DFT results

Crystal, Symmetry, Case, Method, "Q_Bader(Mg), q = -1 [e]"
gallium aluminum arsenide Ga₇AlAs₈, "F4̄3m, #216", "Mg_Ga center, ordered alloy, 24g, As×4 at 2.46 Å on average", r2SCAN, 1.59